Simulation summary

* baddeleyite-type (P21/c) Hf0.5Zr0.5O2 with 1.56% of O sites left empty and no charge compensation of the vacancies, stress-free, one quasi-random Hf16Zr16O63 cell: HSE (remark: not checked against measurements) mean static relative permittivity at constant strain 18.0, ε_∞ (mean) 4.54, smallest principal value of ε_r^S (static) 15.1, median principal value of the static relative permittivity tensor, constant strain 18.5, ε_max^S (static, largest principal value) 20.4
* tetragonal (P42/nmc) ZrO2 with In on 6.25% of the cation sites and compensating vacancies on 1.56% of the O sites, clamped to the polar phase's (001) plane at -2% biaxial strain, in its own lowest orientation, one quasi-random Zr30In2O63 cell: r2SCAN+rVV10 (remark: this method missed its lab check) mean static relative permittivity at constant strain 37.4, static permittivity normal to the film at fixed strain, with its fourfold axis in the film's plane 50.2, smallest principal value of ε_r^S (static) 19.2, median principal value of the static relative permittivity tensor, constant strain 42.3, ε_max^S (static, largest principal value) 50.6
* polar orthorhombic (Pca21) HfO2 with Ba on 6.25% of the cation sites and compensating vacancies on 3.12% of the O sites, (001) film at +2% biaxial strain, one quasi-random Hf30Ba2O62 cell: r²SCAN (remark: not checked against measurements) mean static relative permittivity at constant strain 26.1, static dielectric constant perpendicular to the film plane at constant strain 27.5, ε_∞ (mean) 4.61, static dielectric constant for E ∥ a (long axis), clamped cell 23.2, constant-strain static dielectric constant, b-axis component 27.6, static dielectric constant parallel to the polarization axis c at constant strain 27.5
* Mg-doped rutile TiO2 with 1 Mg replacing Ti and 1 O vacancy per 8 formula units, lowest arrangement found, (110) film at -2% biaxial strain, space group Cm, the ideal rutile cell's axes a ≤ b, single domain at 0 K and fixed strain: r2SCAN+rVV10 with PBEsol's Born charges and ε∞ (remark: this method missed its lab check; for one orientation of the dopants; the cell is polar, so this may be a frozen ferroelectric's response; undoped rutile TiO2 comes out much too soft) average total (electronic + ionic) dielectric constant 46.3, out-of-plane static κ 65.8, zero-frequency relative permittivity along a 48.0, static dielectric constant along b 48.0, static relative permittivity along the c axis 43.0
* (Al, Nb) co-doped monoclinic HfO2 (P21/c) with 6.25% Al and 6.25% Nb on the cation sites, stress-free, one quasi-random Hf28Al2Nb2O64 cell: DFT-LDA mean static relative permittivity at constant strain 18.4, smallest principal value of ε_r^S (static) 15.1, median principal value of the static relative permittivity tensor, constant strain 19.2, ε_max^S (static, largest principal value) 20.9
* tetragonal (P42/nmc) ZrO2 with Sr on 3.12% of the cation sites and Ta on 6.25% of the cation sites, stress-free, one quasi-random Zr29Ta2SrO64 cell: GGA-PBEsol (remark: the same calculation in r2SCAN+rVV10 missed its lab check) mean static relative permittivity at constant strain 51.3, smallest principal value of ε_r^S (static) 22.6, median principal value of the static relative permittivity tensor, constant strain 57.2, ε_max^S (static, largest principal value) 74.1
* polar orthorhombic (Pca21) ZrO2 with Sr on 3.12% of the cation sites and compensating vacancies on 1.56% of the O sites, (111) film at +1% biaxial strain, one quasi-random Zr31SrO63 cell: r²SCAN (remark: not checked against measurements) mean static relative permittivity at constant strain 27.2, static dielectric constant perpendicular to the film plane at constant strain 26.9, ε_∞ (mean) 4.96, static dielectric constant for E ∥ a (long axis), clamped cell 22.8, constant-strain static dielectric constant, b-axis component 28.8, static dielectric constant parallel to the polarization axis c at constant strain 30.0
* rutile-phase TiO2, (111) film strained 25% of the way to the lattice of RhO2, space group Cmmm, the ideal rutile cell's axes a ≤ b, single domain at 0 K and fixed strain: DFT-LDA (remark: the same calculation in r2SCAN+rVV10 missed its lab check; undoped rutile TiO2 comes out much too soft) average total (electronic + ionic) dielectric constant 247, out-of-plane static κ 295, zero-frequency relative permittivity along a 204, static dielectric constant along b 204, static relative permittivity along the c axis 333
* anatase TiO2 with 1 Mg for Ti and 2 Ta for Ti in 8 formula units, lowest arrangement found, stress-free, space group Cm, the ideal anatase cell's axes a ≤ b, single domain at 0 K and fixed strain: r2SCAN+rVV10 with PBEsol's Born charges and ε∞ (remark: this method missed its lab check; the cell is polar, so this may be a frozen ferroelectric's response) average total (electronic + ionic) dielectric constant 53.3, zero-frequency relative permittivity along a 65.2, static dielectric constant along b 74.5, static relative permittivity along the c axis 20.2
* perovskite SrTiO3, (001) film at +1% biaxial strain, space group Ima2, pseudocubic axes a ≤ b, single domain at 0 K and fixed strain: DFT-LDA (remark: the same calculation in r2SCAN+rVV10 missed its lab check; the cell is polar, so this may be a frozen ferroelectric's response; its symmetry isn't settled; omits the quantum motion that keeps real SrTiO3 non-polar) average total (electronic + ionic) dielectric constant 260, out-of-plane static κ 172, zero-frequency relative permittivity along a 301, static dielectric constant along b 308, static relative permittivity along the c axis 172
* V/N co-substituted tetragonal HfO2 of space group P42/nmc, with V on 3.12% of cation sites and N on 1.56% of anion sites, stress-free, one quasi-random Hf31VO63N cell: r²SCAN (remark: the same calculation in r2SCAN+rVV10 missed its lab check; the tetragonal cell is distorted, and is tetragonal only on average) mean static relative permittivity at constant strain 29.2, smallest principal value of ε_r^S (static) 17.9, median principal value of the static relative permittivity tensor, constant strain 32.6, ε_max^S (static, largest principal value) 37.2
* polar orthorhombic (Pca21) Hf0.5Zr0.5O2 with Sc on 6.25% of the cation sites and compensating vacancies on 1.56% of the O sites, (111) film at 0% biaxial strain, one quasi-random Hf15Zr15Sc2O63 cell: GGA-PBEsol (remark: not checked against measurements) mean static relative permittivity at constant strain 24.0, static dielectric constant perpendicular to the film plane at constant strain 23.7, ε_∞ (mean) 5.28, static dielectric constant for E ∥ a (long axis), clamped cell 21.0, constant-strain static dielectric constant, b-axis component 25.7, static dielectric constant parallel to the polarization axis c at constant strain 25.3
* rutile TiO2 with 1 Y for Ti and 1 Ta for Ti in 8 formula units, lowest arrangement found, stress-free, space group Cm, the ideal rutile cell's axes a ≤ b, single domain at 0 K and fixed strain: r2SCAN+rVV10 with PBEsol's Born charges and ε∞ (remark: this method missed its lab check; a very soft mode makes the permittivity uncertain along one axis; the cell is polar, so this may be a frozen ferroelectric's response; undoped rutile TiO2 comes out much too soft) average total (electronic + ionic) dielectric constant 165, zero-frequency relative permittivity along a 198, static dielectric constant along b 198, static relative permittivity along the c axis 100
* Pca2₁ Hf0.75Zr0.25O2, stress-free, one quasi-random Hf24Zr8O64 cell: HSE mean static relative permittivity at constant strain 21.7, static dielectric constant for E ∥ a (long axis), clamped cell 19.0, constant-strain static dielectric constant, b-axis component 23.6, static dielectric constant parallel to the polarization axis c at constant strain 22.5
* tetragonal (P42/nmc) HfO2 with La on 9.38% of the cation sites and P on 9.38% of the cation sites, stress-free, one quasi-random Hf26La3P3O64 cell: GGA-PBEsol (remark: the same calculation in r2SCAN+rVV10 missed its lab check; the tetragonal cell is distorted, and is tetragonal only on average) mean static relative permittivity at constant strain 34.0, smallest principal value of ε_r^S (static) 26.9, median principal value of the static relative permittivity tensor, constant strain 31.0, ε_max^S (static, largest principal value) 44.0
* monoclinic (P21/c) ZrO2 with Al on 6.25% of the cation sites, Si on 3.12% of the cation sites and compensating vacancies on 1.56% of the O sites, stress-free, one quasi-random Zr29Al2SiO63 cell: DFT-LDA mean static relative permittivity at constant strain 18.7, smallest principal value of ε_r^S (static) 16.5, median principal value of the static relative permittivity tensor, constant strain 18.6, ε_max^S (static, largest principal value) 21.0
* titanium-doped ZrO2, monoclinic P21/c polymorph, 12.5% cation-site doping, clamped to the polar phase's (111) plane at +2% biaxial strain, in its own lowest orientation, one quasi-random Zr28Ti4O64 cell: DFT-LDA (remark: not checked against measurements) mean static relative permittivity at constant strain 23.6, clamped out-of-plane static dielectric constant, long axis tilted ~55° and 2-fold axis ~55° from the film normal, the normal lying within the obtuse angle 24.7, ε_∞ (mean) 5.75, smallest principal value of ε_r^S (static) 18.8, median principal value of the static relative permittivity tensor, constant strain 25.9, ε_max^S (static, largest principal value) 26.1
* O-deficient, Mg-doped monoclinic Hf0.5Zr0.5O2 (P21/c), 3.12% of cation sites holding Mg and 1.56% of O sites empty for charge neutrality, clamped to the polar phase's (111) plane at +2% biaxial strain, in its own lowest orientation, one quasi-random Zr16Hf15MgO63 cell: r2SCAN+rVV10 (remark: not checked against measurements) mean static relative permittivity at constant strain 19.5, clamped out-of-plane static dielectric constant, long axis tilted ~55° and 2-fold axis ~55° from the film normal, the normal lying within the obtuse angle 20.5, ε_∞ (mean) 4.81, smallest principal value of ε_r^S (static) 16.6, median principal value of the static relative permittivity tensor, constant strain 20.5, ε_max^S (static, largest principal value) 21.3
* perovskite-phase SrTiO3 with Sc occupying 1 of the Ti sites and F occupying 1 of the O sites in 8 formula units, lowest arrangement found, stress-free, space group Cm, pseudocubic axes a ≤ b ≤ c, single domain at 0 K and fixed strain: DFT-LDA (remark: the same calculation in r2SCAN+rVV10 missed its lab check; a very soft mode makes the permittivity uncertain along one axis; the cell is polar, so this may be a frozen ferroelectric's response; omits the quantum motion that keeps real SrTiO3 non-polar) average total (electronic + ionic) dielectric constant 290, zero-frequency relative permittivity along a 169, static dielectric constant along b 351, static relative permittivity along the c axis 351
* polar o-ZrO2 with 12.5% of the cations replaced by Al, placed by filling adjacent cation planes normal to its b axis in turn, and 3.12% of the O sites vacant for compensation, stress-free, Zr28Al4O62 cell: GGA-PBEsol (remark: the polar phase is strongly distorted; linear only in small fields) mean static relative permittivity at constant strain 32.0, static dielectric constant for E ∥ a (long axis), clamped cell 21.5, constant-strain static dielectric constant, b-axis component 29.8, static dielectric constant parallel to the polarization axis c at constant strain 44.6
* cation-codoped polar orthorhombic HfO2 containing Sc (3.12% of cation sites) and Nb (3.12% of cation sites), stress-free, one quasi-random Hf30ScNbO64 cell: r²SCAN mean static relative permittivity at constant strain 22.2, static dielectric constant for E ∥ a (long axis), clamped cell 19.7, constant-strain static dielectric constant, b-axis component 24.3, static dielectric constant parallel to the polarization axis c at constant strain 22.7
* Sc,F-codoped polar orthorhombic HfO2 (Pca2₁) with Sc on 6.25% of cation sites and F on 3.12% of anion sites, stress-free, one quasi-random Hf30Sc2O62F2 cell: DFT-LDA mean static relative permittivity at constant strain 20.6, static dielectric constant for E ∥ a (long axis), clamped cell 18.6, constant-strain static dielectric constant, b-axis component 22.3, static dielectric constant parallel to the polarization axis c at constant strain 20.9
* polar orthorhombic (Pca21) Hf0.5Zr0.5O2 with uncompensated vacancies on 6.25% of the O sites, stress-free, one quasi-random Hf16Zr16O60 cell: r2SCAN+rVV10 (remark: not checked against measurements) mean static relative permittivity at constant strain 22.9, ε_∞ (mean) 5.74, static dielectric constant for E ∥ a (long axis), clamped cell 20.6, constant-strain static dielectric constant, b-axis component 24.6, static dielectric constant parallel to the polarization axis c at constant strain 23.5
* t-HfO2 (space group P42/nmc) co-doped with 6.25% La and 6.25% Sc on cation sites plus 3.12% compensating V_O per O site, stress-free, one quasi-random Hf28La2Sc2O62 cell: GGA-PBEsol (remark: the same calculation in r2SCAN+rVV10 missed its lab check; the tetragonal cell is distorted, and is tetragonal only on average) mean static relative permittivity at constant strain 33.7, smallest principal value of ε_r^S (static) 25.3, median principal value of the static relative permittivity tensor, constant strain 31.5, ε_max^S (static, largest principal value) 44.2
* polar orthorhombic (Pca21) HfO2 with Pr on 12.5% of the cation sites and compensating vacancies on 3.12% of the O sites, stress-free, one quasi-random Hf28Pr4O62 cell: GGA-PBEsol (remark: the polar phase is strongly distorted) mean static relative permittivity at constant strain 25.7, static dielectric constant for E ∥ a (long axis), clamped cell 21.9, constant-strain static dielectric constant, b-axis component 27.5, static dielectric constant parallel to the polarization axis c at constant strain 27.6
* rutile TiO2/HfO2 (110) superlattice, 1 and 3 cation planes in turn, stress-free, space group Pm, the ideal rutile cell's axes a ≤ b, single domain at 0 K and fixed strain: GGA-PBEsol (remark: the same calculation in r2SCAN+rVV10 missed its lab check; the cell is polar, so this may be a frozen ferroelectric's response; undoped rutile TiO2 comes out much too soft) average total (electronic + ionic) dielectric constant 31.3, out-of-plane ε_s 32.3, zero-frequency relative permittivity along a 31.2, static dielectric constant along b 31.2, static relative permittivity along the c axis 31.6
* t-ZrO2 (space group P42/nmc) co-doped with 3.12% Al and 3.12% Ga on cation sites plus 1.56% compensating V_O per O site, stress-free, one quasi-random Zr30AlGaO63 cell: r²SCAN (remark: the same calculation in r2SCAN+rVV10 missed its lab check) mean static relative permittivity at constant strain 47.3, smallest principal value of ε_r^S (static) 19.0, median principal value of the static relative permittivity tensor, constant strain 51.3, ε_max^S (static, largest principal value) 71.7
* polar orthorhombic (Pca21) ZrO2 with Ca on 3.12% of the cation sites and Ta on 6.25% of the cation sites, stress-free, one quasi-random Zr29Ta2CaO64 cell: HSE mean static relative permittivity at constant strain 25.2, static dielectric constant for E ∥ a (long axis), clamped cell 21.3, constant-strain static dielectric constant, b-axis component 27.6, static dielectric constant parallel to the polarization axis c at constant strain 26.6
* o-HfO2 (Pca2₁, polar) with 3.12% of O sites vacant and uncompensated, stress-free, Hf32O62 cell: GGA-PBEsol (remark: not checked against measurements) mean static relative permittivity at constant strain 22.5, ε_∞ (mean) 5.54, static dielectric constant for E ∥ a (long axis), clamped cell 20.4, constant-strain static dielectric constant, b-axis component 24.9, static dielectric constant parallel to the polarization axis c at constant strain 22.4
* Sn-doped, O-deficient polar orthorhombic Pca2_1 HfO2 with Sn on 6.25% of cation sites and uncompensated vacancies on 1.56% of O sites, stress-free, one quasi-random Hf30Sn2O63 cell: r2SCAN+rVV10 (remark: not checked against measurements) mean static relative permittivity at constant strain 21.4, ε_∞ (mean) 4.82, static dielectric constant for E ∥ a (long axis), clamped cell 19.1, constant-strain static dielectric constant, b-axis component 22.7, static dielectric constant parallel to the polarization axis c at constant strain 22.5
* rutile-phase TiO2 doped substitutionally with 1 Y in place of Ti and interstitially with 1 H per 8 formula units, lowest arrangement found, stress-free, space group P1, the ideal rutile cell's axes a ≤ b, single domain at 0 K and fixed strain: GGA-PBEsol (remark: the same calculation in r2SCAN+rVV10 missed its lab check; the cell is polar, so this may be a frozen ferroelectric's response; undoped rutile TiO2 comes out much too soft) average total (electronic + ionic) dielectric constant 68.3, zero-frequency relative permittivity along a 60.7, static dielectric constant along b 67.5, static relative permittivity along the c axis 76.7
* silicon-doped HfO2, monoclinic P21/c polymorph, 6.25% cation-site doping, clamped to the polar phase's (001) plane at +2% biaxial strain, in its own lowest orientation, one quasi-random Hf30Si2O64 cell: r²SCAN (remark: not checked against measurements) mean static relative permittivity at constant strain 17.6, static out-of-plane κ at fixed strain, long and twofold axes in the film plane 19.7, ε_∞ (mean) 4.45, smallest principal value of ε_r^S (static) 15.0, median principal value of the static relative permittivity tensor, constant strain 17.8, ε_max^S (static, largest principal value) 20.0